ordered Sc0.25Ga0.5Al0.25N (Cmmm)
functional: DFT-PBEsol
mean atomic volume: 9.6 A^3/atom

Zr3Sn3N8 (P-6)
functional: DFT-PBE
mean atomic volume: 17.4 A^3/atom

Al2As6In5P (Imm2), under biaxial strain of -1% in the (001) plane
functional: PET-OMat-S+D3(BJ) (machine-learned potential)
mean atomic volume: 26.1 A^3/atom

1T-HfS2, under +0.75% shear between [1-100] and [0001]
functional: DFT (LDA)
strain energy per atom: 0.043 meV/atom
shear component of the stress tensor: 0.094 GPa

Ge3NbTa2 (P-3m1)
functional: DFT-PBEsol
average DOS within approximately ±0.2 eV of the Fermi level: 0.652 states/eV per atom
VRH shear modulus G: 67.73 GPa
E_VRH: 178.3 GPa
elastic tensor component C11: 252.3 GPa
elastic tensor component C12: 91.66 GPa
elastic tensor component C13: 141.9 GPa

Ba2O9Sn3Sr (P4/mmm), under biaxial strain of +3% in the (001) plane
functional: DFT-PBEsol
strain energy per atom: 22.27 meV/atom
mean in-plane normal stress in the tension-positive convention: 8.365 GPa

CSnTlV (P3m1)
functional: revPBE
calculated band gap: 0.00 eV

ReSTe (R3m), (0001) biaxial strain, ε∥ = +2%, ε⊥ = 0
functional: r²SCAN+rVV10
average DOS within approximately ±0.2 eV of the Fermi level: 0.880 states/eV per atom
Fermi velocity averaged over the Fermi surface: 2.565 10⁵ m/s